Computed values

(Mg, W) co-doped anatase TiO2 (1 Mg_Ti + 1 W_Ti in 8 f.u.) (energetically most favorable arrangement found, stress-free (P-42m), referred to the ideal anatase cell with a ≤ b) was studied in GGA-PBEsol (remark: the same calculation in r2SCAN+rVV10 missed its lab check), where its polar soft-mode frequency ωSM along a equals 112 cm^-1, its soft phonon frequency for polarization along b equals 112 cm^-1, its soft-mode frequency (E ∥ c) equals 338 cm^-1, its fractional soft-mode contribution to ε_ion along a equals 0.11, its relative weight of the soft mode in the phonon part of the permittivity (E ∥ b) equals 0.11 and its fractional soft-mode contribution to ε_ion along c equals 0.84. a perovskite BaTiO3 supercell of 8 formula units with 1 Ti replaced by Al and another 1 by Ta (zero-stress geometry with Cm symmetry, lowest-energy atomic arrangement found, axes chosen so that apc ≤ bpc ≤ cpc) was studied in LDA (remark: the same calculation in r2SCAN+rVV10 missed its lab check; the cell is polar, so this may be a frozen ferroelectric's response), where its polar soft-mode frequency ωSM along a equals 123 cm^-1, its soft phonon frequency for polarization along b equals 121 cm^-1, its soft-mode frequency (E ∥ c) equals 121 cm^-1, its fractional soft-mode contribution to ε_ion along a equals 0.14, its relative weight of the soft mode in the phonon part of the permittivity (E ∥ b) equals 0.24 and its fractional soft-mode contribution to ε_ion along c equals 0.24. Within GGA-PBEsol, Hf-substituted perovskite CaTiO3 (5 Hf on Ti sites per 8 formula units) (SQS, no configurational averaging, zero stress, space group: P1, pseudocubic axes: a ≤ b ≤ c) (remark: the same calculation in r2SCAN+rVV10 missed its lab check; the cell is polar, so this may be a frozen ferroelectric's response) is found to have a polar soft-mode frequency ωSM along a of 185 cm^-1, a soft phonon frequency for polarization along b of 92 cm^-1, a soft-mode frequency (E ∥ c) of 120 cm^-1, a fractional soft-mode contribution to ε_ion along a of 0.22, a relative weight of the soft mode in the phonon part of the permittivity (E ∥ b) of 0.11 and a fractional soft-mode contribution to ε_ion along c of 0.09. Within GGA-PBEsol, SmAlO3 (perovskite) (space group 62 (Pnma), zero applied stress, pseudo-cubic basis with c ≥ b ≥ a) (remark: the same calculation in r2SCAN+rVV10 missed its lab check) is found to have a polar soft-mode frequency ωSM along a of 205 cm^-1, a soft phonon frequency for polarization along b of 198 cm^-1, a soft-mode frequency (E ∥ c) of 198 cm^-1, a fractional soft-mode contribution to ε_ion along a of 0.65, a relative weight of the soft mode in the phonon part of the permittivity (E ∥ b) of 0.34 and a fractional soft-mode contribution to ε_ion along c of 0.34. B/Ta co-substituted rutile TiO2 (1 B and 1 Ta per 8 f.u., each replacing one Ti) (lowest in energy of the arrangements tried, relaxed to σij = 0, P1 space group, indexed on the ideal rutile cell with a ≤ b) was studied in GGA-PBEsol (remark: the same calculation in r2SCAN+rVV10 missed its lab check; the cell is polar, so this may be a frozen ferroelectric's response; undoped rutile TiO2 comes out much too soft), where its polar soft-mode frequency ωSM along a equals 86 cm^-1, its soft phonon frequency for polarization along b equals 112 cm^-1, its soft-mode frequency (E ∥ c) equals 134 cm^-1, its fractional soft-mode contribution to ε_ion along a equals 0.19, its relative weight of the soft mode in the phonon part of the permittivity (E ∥ b) equals 0.30 and its fractional soft-mode contribution to ε_ion along c equals 0.12. Ge-substituted perovskite SrTiO3 (1 Ge on Ti sites per 8 formula units) (fully relaxed, R-3, pseudocubic setting, a ≤ b ≤ c) was studied in LDA (remark: the same calculation in r2SCAN+rVV10 missed its lab check; functionals disagree on whether it's polar; its symmetry isn't settled; omits the quantum motion that keeps real SrTiO3 non-polar), where its polar soft-mode frequency ωSM along a equals 79 cm^-1, its soft phonon frequency for polarization along b equals 79 cm^-1, its soft-mode frequency (E ∥ c) equals 79 cm^-1, its fractional soft-mode contribution to ε_ion along a equals 0.38, its relative weight of the soft mode in the phonon part of the permittivity (E ∥ b) equals 0.38 and its fractional soft-mode contribution to ε_ion along c equals 0.38. a periodic (001) heterostructure of rutile-structured TiO2 and SiO2 (3/3 cation-layer stacking, stress-free Amm2 structure, axes of the ideal rutile cell, a ≤ b) was studied in GGA-PBEsol (remark: the same calculation in r2SCAN+rVV10 missed its lab check; the cell is polar, so this may be a frozen ferroelectric's response; undoped rutile TiO2 comes out much too soft), where its polar soft-mode frequency ωSM along a equals 138 cm^-1, its soft phonon frequency for polarization along b equals 138 cm^-1, its soft-mode frequency (E ∥ c) equals 321 cm^-1, its fractional soft-mode contribution to ε_ion along a equals 0.28, its relative weight of the soft mode in the phonon part of the permittivity (E ∥ b) equals 0.28 and its fractional soft-mode contribution to ε_ion along c equals 0.19. Within r2SCAN+rVV10, a perovskite SrTiO3 supercell of 8 formula units with 1 Sr replaced by La and another 1 by Li (lowest arrangement found, stress-free, space group Amm2, pseudocubic axes a ≤ b ≤ c) (remark: this method missed its lab check; the cell is polar, so this may be a frozen ferroelectric's response; omits the quantum motion that keeps real SrTiO3 non-polar) is found to have a polar soft-mode frequency ωSM along a of 91 cm^-1, a soft phonon frequency for polarization along b of 146 cm^-1, a soft-mode frequency (E ∥ c) of 146 cm^-1, a fractional soft-mode contribution to ε_ion along a of 0.14, a relative weight of the soft mode in the phonon part of the permittivity (E ∥ b) of 0.21 and a fractional soft-mode contribution to ε_ion along c of 0.21. Within r2SCAN+rVV10, Si-substituted perovskite SrHfO3 (1 Si on Hf sites per 8 formula units) (fully relaxed, R-3, pseudocubic setting, a ≤ b ≤ c) (remark: this method missed its lab check) is found to have a polar soft-mode frequency ωSM along a of 79 cm^-1, a soft phonon frequency for polarization along b of 79 cm^-1, a soft-mode frequency (E ∥ c) of 79 cm^-1, a fractional soft-mode contribution to ε_ion along a of 0.12, a relative weight of the soft mode in the phonon part of the permittivity (E ∥ b) of 0.12 and a fractional soft-mode contribution to ε_ion along c of 0.12. Within r2SCAN+rVV10, TiO2:Sn (rutile, 1 Sn_Ti in 8 f.u.) (P1 phase, (001) thin film with +2% in-plane biaxial strain, axes as in undistorted rutile, a ≤ b) (remark: this method missed its lab check; functionals disagree on whether it's polar; the cell is polar, so this may be a frozen ferroelectric's response; r2SCAN+rVV10 missed a lab check of how strain shifts anatase's soft mode; undoped rutile TiO2 comes out much too soft) is found to have a polar soft-mode frequency ωSM along a of 35 cm^-1, a soft phonon frequency for polarization along b of 35 cm^-1, a soft-mode frequency (E ∥ c) of 95 cm^-1, a fractional soft-mode contribution to ε_ion along a of 0.51, a relative weight of the soft mode in the phonon part of the permittivity (E ∥ b) of 0.61 and a fractional soft-mode contribution to ε_ion along c of 0.53. Within LDA, oxygen-deficient Bi-doped rutile TiO2 (2 Ti-site Bi and 1 O vacancy in 16 f.u.) (lowest-energy configuration in the search, zero-stress geometry, symmetry Cm, a ≤ b along the parent rutile axes) (remark: the same calculation in r2SCAN+rVV10 missed its lab check; the rutile cell can't hold a distortion that may lower it; the cell is polar, so this may be a frozen ferroelectric's response; undoped rutile TiO2 comes out much too soft) is found to have a polar soft-mode frequency ωSM along a of 50 cm^-1, a soft phonon frequency for polarization along b of 50 cm^-1, a soft-mode frequency (E ∥ c) of 50 cm^-1, a fractional soft-mode contribution to ε_ion along a of 0.18, a relative weight of the soft mode in the phonon part of the permittivity (E ∥ b) of 0.18 and a fractional soft-mode contribution to ε_ion along c of 0.41. Within GGA-PBEsol, BaSnO3 (perovskite) (epitaxial (111) film, -2% in-plane biaxial strain, C2/c symmetry, axes apc ≤ bpc ≤ cpc) (remark: the same calculation in r2SCAN+rVV10 missed its lab check; its symmetry isn't settled; r2SCAN+rVV10 missed a lab check of how strain shifts anatase's soft mode) is found to have a polar soft-mode frequency ωSM along a of 123 cm^-1, a soft phonon frequency for polarization along b of 123 cm^-1, a soft-mode frequency (E ∥ c) of 141 cm^-1, a fractional soft-mode contribution to ε_ion along a of 0.16, a relative weight of the soft mode in the phonon part of the permittivity (E ∥ b) of 0.16 and a fractional soft-mode contribution to ε_ion along c of 0.19.